Calculated properties

silicon, Mn at an interstitial site (Mn_i), net spin 4 μB at charge +1 and 3 μB at charge 0
functional: HSE06
remark: such energies were too low in their lab check
Eem for electron capture at q = +1 (vertical, if radiative): 0.10 eV
vertical photoionization energy for electron emission from charge state 0: 0.24 eV
vertical emission energy for recombination of a valence band hole with the defect in charge state 0: 0.90 eV
vertical photoionisation energy for hole release from charge state +1: 1.04 eV

first transition state in the aqueous cleavage of the Hf-O bond of Hf(OH)3-OHf(OH)3 (a cluster model of HfO2) by HO2⁻ (keeping its O-O bond), 3 further explicit waters, etchant at 1 mol/L, a path on which the metal first binds the new group; at this point: Hf-O forms
functional: ωB97M-V/SMD//B3LYP-D4
Wiberg bond order between the central Hf and the leaving O: 0.49
IAO charge on the central Hf atom: 1.78 e
intrinsic atomic orbital (IAO) charge of the departing oxygen: -0.82 e
Wiberg bond order of the Hf–O bond being formed: 0.03

gaseous Se(NH2)(OiPr)⁻, doublet, anion of: amido(isopropoxo)selenium
functional: ωB97X-D3(BJ)
d(Se–N): 1.963 Å
d(Se–O): 2.138 Å
angle subtended at Se by N and O: 154 °

InGaZnO4 in P2/m, Se on O's site, Ga and Zn ordered in rows, charge 0, on the O site with 1 Ga at 1.94 Å and 3 In at 2.21 to 2.23 Å, atom: Ga with 4 O at 1.90 to 1.93 Å and 1 Se at 2.30 Å, 2.3 Å from the defect
functional: PBEsol ΔSCF on r²SCAN geometries
remark: such values missed their lab check, which had only other elements
ΔBE(Ga 2p) vs. defect-free bulk: 0.08 eV

the gas-phase reaction NI3 → NI2 + I
functional: PBE0-D3(BJ)
remark: not checked against measurements
bond dissociation enthalpy (BDE) at 298 K: 85.2 kJ/mol
ΔS_rxn at 298 K and 1 bar: 137 J/(mol K)

the reaction CH2CH* → CH2C* + H* on Ru(10-15)
functional: RPBE//rev-vdW-DF2
ETS − EIS, with the adsorbed reactant as initial state: 0.07 eV

sinoite (disilicon dinitride oxide), H at an interstitial site paired with H at an interstitial site (H_i–H_i), charge +1, spin 1/2, about C1 symmetry, nucleus: O with 2 Si at 1.62 to 1.63 Å, 2.22 Å from the atom with the most spin
functional: HSE06
remark: this charge is never the stable one
p-orbital spin population in the atom's PAW sphere: 0.033 electrons

the gas-phase dissociation CH2NMe2 → MeN=CH2 + CH3, parent molecule: dimethylaminomethyl radical
functional: r²SCAN-D4//ωB97X-D3(BJ)
remark: not checked against measurements
0 K bond dissociation energy: 0.85 eV

gaseous La(SH)2, name: bis(sulfanyl)lanthanum
functional: binary-encounter-Bethe (BEB) theory on Hartree-Fock orbitals with an ωB97M-V threshold
remark: not checked against measurements; Hartree-Fock's electronic state may differ from DFT's
peak electron-impact TICS: 15.2 Å²
electron energy E_max at peak ionization cross section: 54 eV

AlF2* → AlF* + F* on Mo(110)
functional: rev-vdW-DF2
d(Al–F) at the transition state for the bond being cleaved: 2.34 Å
imaginary frequency of the transition state (magnitude, rigid slab): 158 cm^-1
net QTAIM charge on the adsorbate in the transition state: -0.37 e
ZPE correction to Ea,fwd: -0.03 eV

iodine–barium neutral-atom pair in isolation, lowest electronic state found, relative to the separate atoms
functional: scalar-relativistic PBE0
remark: not checked against measurements
interatomic potential energy U(r) at r = 1.4 Å: 85.29 eV
interatomic potential energy U(r) at r = 1.5 Å: 61.33 eV
interatomic potential energy U(r) at r = 1.6 Å: 44.54 eV
interatomic potential energy U(r) at r = 1.8 Å: 22.13 eV
interatomic potential energy U(r) at r = 2 Å: 9.552 eV
interatomic potential energy U(r) at r = 2.2 Å: 2.819 eV

unsupported 12-cation-layer HfO2 (100) slab cleaved from the antipolar Pbca phase, indexed on a 10.0 × 5.2 × 5.0 Å cell, bare
functional: r²SCAN+rVV10
remark: not checked against measurements
CN_eff (cation layer 1 from the surface, two-face average): 5.4
CN_eff (cation layer 2 from the surface, two-face average): 6.8
CN_eff (cation layer 3 from the surface, two-face average): 6.9
CN_eff (cation layer 4 from the surface, two-face average): 6.9
CN_eff (cation layer 5 from the surface, two-face average): 6.9
CN_eff (cation layer 6 from the surface, two-face average): 6.9

α-aluminum fluoride in R-3c, Cu-for-Al substitution (Cu_Al), with the pure elements as reservoirs
functional: HSE06
remark: not checked against measurements
midgap formation energy: 7.97 eV
thermodynamically stable charge state at EF = E_VBM + Eg/2: -1 e
defect formation energy at the valence band maximum (q = 0): 9.26 eV
defect formation energy at the valence band maximum (q = -1): 13.23 eV
defect formation energy at the valence band maximum (q = -2): 22.57 eV

clean (100) facet of MgO, etch step NF3(g) → F (on 1 Mg) + NF2 (on 3 Mg and 1 O) (NF3 breaking its N-F bond), 1.41 nm² cell
functional: HSE06-D3(BJ)//r²SCAN+rVV10
calculated electronic gap of the starting thin slab model, counting surface states: 4.86 eV
vacuum-aligned HOMO level of the starting slab: -6.12 eV
lowest unoccupied level of the slab relative to the vacuum level before reaction: -1.26 eV
calculated gap between the highest occupied and lowest unoccupied levels of the thin slab at the TS, including surface states: 2.96 eV
calculated post-reaction thin-slab bandgap (products adsorbed, surface states included): 4.56 eV

cubic cobalt disilicide in Fm-3m, randomly distributed Ge_Si substitutional defects, 5.8 per 100 lattice sites, or 9% of the Si sites, atoms at rest, averaged over directions
functional: LDA + Kubo-Greenwood on PBEsol geometries
remark: not checked against measurements; the extrapolation to zero broadening is over 20% unsure; may be somewhat high, as the method gives the perfect crystal a resistivity too
electrical resistivity in the T → 0 limit: 1.5 μΩ·cm
ρ_res/c (c = defect concentration): 0.26 μΩ cm per % of sites

monoclinic (P21/c) ZrO2 with Ga on 6.25% of the cation sites and compensating vacancies on 1.56% of the O sites, clamped to the polar phase's (001) plane at 0% biaxial strain, in its own lowest orientation, one quasi-random Zr30Ga2O63 cell
functional: r²SCAN+rVV10
volumetric mass density: 5.809 g/cc
effective frequency of the polar lattice vibrations: 345 cm^-1

clean α-Al2O3(0001), I atom (bonded to Hf) of intact adsorbed HfI4, coverage 0.73 per nm²
functional: r²SCAN on r²SCAN+rVV10 geometries
remark: at best metastable, as a reacted form is lower
ground-state Bader charge of I: -0.56 e
Bader charge on I in the core-hole state, including the charge of the hole: 0.07 e
core-hole-induced increase in the adsorbate's Bader electron count (overestimates CT): 0.18

Cl-doped amorphous In-Zn-O (one Cl_O, In:Zn = 1:2), at an O site originally bonded to Zn at 2.02 Å, Zn at 2.04 Å, In at 2.09 Å, In at 2.16 Å, Fermi level at the conduction band minimum, against ½Cl2 and ½O2
functional: HISS
remark: a learned potential made the glass; not checked against measurements; one site in one model
charged-state formation energy (q = +1): 1.87 eV
charged-state formation energy (q = -1): 3.81 eV

diamond-cubic Ge in Fd-3m, Ti on Ge's site, net spin 1 μB at charge -1 and 2 μB at charge -2, in a metastable form at charge -1
functional: HSE06
remark: it has rearranged away from the named sites; a lower state was found; one charge would lose its carrier to a band; this level is far from its measurements; such values missed their lab check
photoluminescence linewidth at 0 K for recombination of a valence-band hole with the defect in charge state -2: 0.05 eV

gaseous SiHMeCl, name: chlorohydrido(methyl)silicon
functional: ωB97M-V//ωB97X-D3(BJ)
weight of Si-centered 3p orbitals in the vertical-ionization hole orbital: 58 %
weight of Si-centered 3s orbitals in the vertical-ionization hole orbital: 14 %
weight of Cl-centered 3p orbitals in the vertical-ionization hole orbital: 12 %
weight of H-centered 1s orbitals in the vertical-ionization hole orbital: 8 %
weight of C-centered 2p orbitals in the vertical-ionization hole orbital: 4 %
hole-orbital RMS radius (vertical ionisation): 1.7 Å

amorphous In-Ga-Zn oxide (In:Ga:Zn = 1:3:2), O atom (bonded to 1 In, 2 Ga and 1 Zn; 2.45 Å from the defect) at an O vacancy holding one H (charge +1; as H on metal; the missing O was bonded to 3 Ga and 1 Zn; nearest metals Ga at 1.8 Å, Ga at 2.2 Å, Ga at 2.3 Å, Zn at 2.3 Å and Ga at 2.9 Å)
functional: r2SCAN
remark: not checked against measurements; a learned potential made the glass; without the cell's charged background, about 0.2 eV higher per unit of positive charge; with the core hole its sign may differ
O 1s XPS binding energy shift (initial-state approximation) referenced to the mean of all O sites in the defect-free film: 0.91 eV
initial-state chemical shift of the O 1s XPS binding energy from the same atom's defect-free value: 0.28 eV

outward Cl diffusion at Al-terminated θ-CuAl2(001), 1.4 Cl atoms/nm², from its most stable site 2.15 to 4.3 Å deep to that up to 2.15 Å deep
functional: BEEF-vdW on rescaled rev-vdW-DF2 geometries
remark: not checked against measurements; metastable, as a structure with a displaced host atom lies lower
overall ΔE‡ (no ZPE correction): 0.59 eV

vapor-phase elimination of atomic H from GeHCl2 to give GeCl2
functional: CCSD(T)//ωB97X-D3(BJ)
remark: not checked against measurements
0 K bond dissociation energy: 1.29 eV

Ta4Cl16F4 sublimation, molecular crystal, space group I-4, 1 formula unit per primitive cell
functional: r²SCAN-D4//rev-vdW-DF2
remark: the same calculation in rev-vdW-DF2 missed its lab check on differences between like compounds
ΔE_sub (static, no vibrations): 114.1 kJ/mol
enthalpy of sublimation at 298 K: 109.1 kJ/mol
D4 vdW part of the vibrationless sublimation energy: 80.4 kJ/mol